(001) Nb2O5 surface (P4/n), on: cation | r²SCAN | adsorption energy E_ads of H2O on a surface metal or metalloid cation -0.72 eV | adsorption energy E_ads of NH3 on a surface metal or metalloid cation -0.83 eV | H2O adsorption energy minus NH3 adsorption energy on a metal/metalloid cation 0.11 eV